Calculated properties

a single Pt adatom at a B step (with a triangular microfacet) of Au(111) by transition-state theory on RPBE with r2SCAN+rVV10's prefactor (remark: the same calculation in r2SCAN+rVV10 missed its lab check on barriers; the adatom is metastable, as it's lower once it enters or rearranges the surface) → hop frequency per pathway for crossing the descending step at 25 °C 22 s⁻¹, hop frequency per pathway for crossing the descending step at 100 °C 3600 s⁻¹, hop frequency per pathway for crossing the descending step at 250 °C 1.2e+06 s⁻¹, hop frequency per pathway for crossing the descending step at 400 °C 2.9e+07 s⁻¹
adsorbed Sb monomer at a type-B step (triangular microfacet) on Rh(111) by transition-state theory on PBEsol (remark: the same calculation in r2SCAN+rVV10 missed its lab check on barriers) → hop frequency per pathway for crossing the descending step at 25 °C 2.3 s⁻¹, hop frequency per pathway for crossing the descending step at 100 °C 570 s⁻¹, hop frequency per pathway for crossing the descending step at 250 °C 310000 s⁻¹, hop frequency per pathway for crossing the descending step at 400 °C 1e+07 s⁻¹
Ni/Cu(100), single adatom at a close-packed step by transition-state theory on r2SCAN+rVV10 (remark: this method missed its lab check on barriers) → hop frequency per pathway for crossing the descending step at 25 °C 0.00012 s⁻¹, hop frequency per pathway for crossing the descending step at 100 °C 0.25 s⁻¹, hop frequency per pathway for crossing the descending step at 250 °C 1600 s⁻¹, hop frequency per pathway for crossing the descending step at 400 °C 210000 s⁻¹
adsorbed Co monomer at a type-B step (triangular microfacet) on Ir(111) by transition-state theory on r2SCAN+rVV10 (remark: this method missed its lab check on barriers) → hop frequency per pathway for crossing the descending step at 25 °C 360000 s⁻¹, hop frequency per pathway for crossing the descending step at 100 °C 8.4e+06 s⁻¹, hop frequency per pathway for crossing the descending step at 250 °C 3e+08 s⁻¹, hop frequency per pathway for crossing the descending step at 400 °C 2.2e+09 s⁻¹
adsorbed Sb monomer at a type-B step (triangular microfacet) on Al(111) by transition-state theory on RPBE with r2SCAN+rVV10's prefactor (remark: the same calculation in r2SCAN+rVV10 missed its lab check on barriers) → hop frequency per pathway for crossing the descending step at 25 °C 520000 s⁻¹, hop frequency per pathway for crossing the descending step at 100 °C 1.1e+07 s⁻¹, hop frequency per pathway for crossing the descending step at 250 °C 3.4e+08 s⁻¹, hop frequency per pathway for crossing the descending step at 400 °C 2.3e+09 s⁻¹
adsorbed Fe monomer at a type-B step (triangular microfacet) on Pt(111) by transition-state theory on PBEsol (remark: the same calculation in r2SCAN+rVV10 missed its lab check on barriers) → hop frequency per pathway for crossing the descending step at 25 °C 1100 s⁻¹, hop frequency per pathway for crossing the descending step at 100 °C 87000 s⁻¹, hop frequency per pathway for crossing the descending step at 250 °C 1.3e+07 s⁻¹, hop frequency per pathway for crossing the descending step at 400 °C 2e+08 s⁻¹
adsorbed Cr monomer at a type-B step (triangular microfacet) on Hf(0001) by transition-state theory on RPBE with PBEsol's prefactor (remark: the same calculation in r2SCAN+rVV10 missed its lab check on barriers; the search for paths was incomplete; a saddle lies slightly off the traced path) → hop frequency per pathway for crossing the descending step at 25 °C 8.5e-05 s⁻¹, hop frequency per pathway for crossing the descending step at 100 °C 0.17 s⁻¹, hop frequency per pathway for crossing the descending step at 250 °C 1000 s⁻¹, hop frequency per pathway for crossing the descending step at 400 °C 130000 s⁻¹